First-principles data

crystal  symmetry  method  ΔH_mix from the Fd-3m end members Ge and Si [meV per atom]
SiGe7  P-43m  Tersoff (force field)  3.595